LAK + Landauer transport run on Sn_Ru at the Σ5(310)[001] STGB in RuAl (CsCl structure), 1.18 solute atoms per nm² (remark: the same calculation in r2SCAN missed its lab check on pure metals' clean boundaries; may not be converged) finished: excess specific resistance relative to the clean boundary = 0.030 fΩ m², specific resistance = 2.60 fΩ m², mean electron reflection probability = 77.2 %, areal Landauer conductance = 0.2966 ×10¹⁵ S/m²
PBEsol + Landauer transport run on bicrystal of bcc Mo with interstitial O at the asymmetric Σ33 33.6° boundary (2̄ 1̄3 5)∥(3̄ 3̄ 2), site ranked 28 of 90 from the most stable by a learned potential, 0.72 solute atoms per nm² (remark: the same calculation in r2SCAN missed its lab check on pure metals' clean boundaries) finished: excess specific resistance relative to the clean boundary = 0.031 fΩ m², specific resistance = 0.844 fΩ m², mean reflection coefficient for electrons arriving from the (2̄ 1̄3 5) grain = 51.8 %, mean reflection coefficient for electrons arriving from the (3̄ 3̄ 2) grain = 51.0 %, areal Landauer conductance = 0.6092 ×10¹⁵ S/m²
r²SCAN + Landauer transport run on interstitial B at the Σ5(310)[001] STGB in CsCl-type NiAl, 3.86 solute atoms per nm² (remark: this method missed its lab check on pure metals' clean boundaries) finished: excess specific resistance relative to the clean boundary = 0.263 fΩ m², specific resistance = 0.838 fΩ m², mean electron reflection probability = 45.6 %, areal Landauer conductance = 0.5446 ×10¹⁵ S/m²
PBEsol + Landauer transport run on interstitial C at the (101)[010] symmetric tilt grain boundary in θ-CuAl2, 4.34 solute atoms per nm² (remark: the same calculation in r2SCAN missed its lab check on pure metals' clean boundaries; a lower structure of the clean boundary exists) finished: excess specific resistance relative to the clean boundary = 0.376 fΩ m², specific resistance = 1.02 fΩ m², mean electron reflection probability = 50.6 %, areal Landauer conductance = 0.4989 ×10¹⁵ S/m²
r²SCAN + Landauer transport run on Ni-doped (112̄2)[11̄00] symmetric tilt grain boundary in hcp Ru, substituting for Ru, 1.06 solute atoms per nm² (remark: this method missed its lab check on pure metals' clean boundaries; may not be converged) finished: excess specific resistance relative to the clean boundary = 0.034 fΩ m², specific resistance = 0.426 fΩ m², mean electron reflection probability = 41.7 %, areal Landauer conductance = 0.9795 ×10¹⁵ S/m²
LAK + Landauer transport run on P replacing Ni at a (110) twin boundary in NiSi (MnP-type), 2.94 solute atoms per nm² (remark: the same calculation in r2SCAN missed its lab check on pure metals' clean boundaries; may not be converged) finished: excess specific resistance relative to the clean boundary = 1.28 fΩ m², specific resistance = 2.47 fΩ m², mean electron reflection probability = 59.7 %, areal Landauer conductance = 0.2418 ×10¹⁵ S/m²
PBEsol + Landauer transport run on P substituting for Sc at the Σ3 (112)[1-10] symmetric tilt grain boundary in L12 Al3Sc, 1.22 solute atoms per nm² (remark: the same calculation in r2SCAN missed its lab check on pure metals' clean boundaries; may not be converged) finished: excess specific resistance relative to the clean boundary = 0 fΩ m², specific resistance = 1.74 fΩ m², mean electron reflection probability = 49.5 %, areal Landauer conductance = 0.2851 ×10¹⁵ S/m²
PBEsol + Landauer transport run on Ag at the Σ11 (113)[1-10] symmetric tilt grain boundary in fcc Ir, substituting for Ir, 8.16 solute atoms per nm² (remark: the same calculation in r2SCAN missed its lab check on pure metals' clean boundaries; may not be converged) finished: excess specific resistance relative to the clean boundary = 0.503 fΩ m², specific resistance = 0.781 fΩ m², mean electron reflection probability = 61.5 %, areal Landauer conductance = 0.7871 ×10¹⁵ S/m²
r²SCAN + Landauer transport run on Cl substituted for Ti at the (011) twin boundary in TiSi₂ (C54 structure), 3.53 solute atoms per nm², with a the shortest axis and c the longest (remark: this method missed its lab check on pure metals' clean boundaries; may not be converged) finished: excess specific resistance relative to the clean boundary = 1 fΩ m², specific resistance = 1.83 fΩ m², mean electron reflection probability = 52.8 %, areal Landauer conductance = 0.2886 ×10¹⁵ S/m²
PBEsol + Landauer transport run on Co solute at the Σ13(431)[1̄11] symmetric tilt grain boundary of fcc Cu, substituting for Cu, 1.02 solute atoms per nm² (remark: the same calculation in r2SCAN missed its lab check on pure metals' clean boundaries; the functionals differ widely on the added resistance; what a magnetic solute adds depends strongly on the functional; may not be converged) finished: excess specific resistance relative to the clean boundary = 0.109 fΩ m², specific resistance = 0.250 fΩ m², mean electron reflection probability = 22.4 %, areal Landauer conductance = 0.8983 ×10¹⁵ S/m²
r²SCAN + Landauer transport run on H solutes at the symmetric Σ11 (113)[11̄0] tilt boundary in fcc Al, interstitial, 1.08 solute atoms per nm² (remark: this method missed its lab check on pure metals' clean boundaries; may not be converged) finished: excess specific resistance relative to the clean boundary = 0.012 fΩ m², specific resistance = 0.358 fΩ m², mean electron reflection probability = 34.0 %, areal Landauer conductance = 0.9480 ×10¹⁵ S/m²
r²SCAN + Landauer transport run on fcc Rh Σ3(111)[11̄0] symmetric tilt GB (coherent twin) with Mn solute, substituting for Rh, 1.33 solute atoms per nm² (remark: this method missed its lab check on pure metals' clean boundaries; what a magnetic solute adds depends strongly on the functional; may not be converged) finished: excess specific resistance relative to the clean boundary = 0.0607 fΩ m², specific resistance = 0.134 fΩ m², mean electron reflection probability = 22.9 %, areal Landauer conductance = 1.705 ×10¹⁵ S/m²
r²SCAN + Landauer transport run on interstitial O at the (112)[1-10] symmetric tilt grain boundary in C11b MoSi2, 1.22 solute atoms per nm² (remark: this method missed its lab check on pure metals' clean boundaries; may not be converged; sensitive to the cell, as the crystal has few channels) finished: excess specific resistance relative to the clean boundary = 10.2 fΩ m², specific resistance = 25.1 fΩ m², mean electron reflection probability = 76.5 %, areal Landauer conductance = 0.03052 ×10¹⁵ S/m²